According to DFT (r2SCAN), LaIr6Ge3Si (P-6m2) has a DOS at the Fermi level of 0.33 per eV per atom.
At the DFT (r2SCAN) level, Cu3Au3Ga2 (R32) shows a DOS at the Fermi level of 0.25 per eV per atom.
According to DFT (r2SCAN), Nd3Pd6Sb5 (Pmmn) has a DOS at the Fermi level of 0.42 per eV per atom.
According to DFT (r2SCAN), UMn4P2 (P42/mnm) has a DOS at the Fermi level of 0.70 per eV per atom.
According to DFT (r2SCAN), MoSi2 (Pnma) has a DOS at the Fermi level of 0.075 per eV per atom.
According to r2SCAN+rVV10, SrY2Se3 (Immm) has a DOS at the Fermi level of 0.38 per eV per atom.
At the DFT (r2SCAN) level, Co3Al2Si3 (P-1) shows a DOS at the Fermi level of 0.28 per eV per atom.
According to DFT (r2SCAN), Y5Ir4Ag (P4/mmm) has a DOS at the Fermi level of 0.32 per eV per atom.